| crystal | symmetry | measured | theory | shear modulus of elasticity [GPa] | elastic modulus (E) [GPa] |
|---|---|---|---|---|---|
| ilmenite-type MgO3Sn | - | - | r2SCAN | 85 | 216 |
| HNO4Th3 | P3m1, trigonal | - | r2SCAN | 85 | 221 |
| BrO2U | Cmcm, orthorhombic | - | r²SCAN+rVV10 | 32 | 79 |
| RuSSn | Pmn21, orthorhombic | - | r2SCAN | 86.6 | 214 |
| BaO21Pb6Ti7 | P4mm, tetragonal | - | r²SCAN+rVV10 | 58 | 146 |
| C2GaIrV4 | P-6m2, hexagonal | - | r2SCAN | 155 | 381 |
| Br6DyLiRb2 | Fm-3m, cubic | - | PBE | 8 | 21 |
| half-Heusler NiSnTi | - | shear modulus 67.5 GPa (half-Heusler, isotropic polycrystal, printed as c44, RUS), Young's modulus 171.6 GPa (half-Heusler, polycrystal, RUS) | r2SCAN | 77 | 194 |
| CoGa5Sc | P4/mmm, tetragonal | - | r2SCAN | 59.8 | 151 |
| RbRh2Sb2 | I4/mmm, tetragonal | - | r2SCAN | 25 | 62 |
| half-Heusler InLiSn | - | - | r²SCAN+rVV10 | 29 | 71 |
| Be2Hf3Ni4Si2 | Immm, orthorhombic | - | r2SCAN | 102 | 257 |
| GaTi3 | Pm-3m, cubic | - | r2SCAN | 72 | 180 |
| Ta2Ni3Si | P63/mmc | - | r2SCAN | 130 | 330 |
| CoScSi | P-62m, hexagonal | - | r2SCAN | 88 | 221 |
| BaSrV2O6 | P4/mmm | - | r2SCAN | 108 | 273 |